Simulation summary

## ordered Zr0.25Ti0.75Si0.75Ge0.25 (space group Pm), -2.25% biaxial (001) strain at constant perpendicular cell length
DFT (PBE) results
nearest-neighbor distance averaged over all atoms: 2.499 Å
minimum first-shell distance around Ge: 2.472 Å
maximum first-shell Ge–neighbour separation r_max: 2.798 Å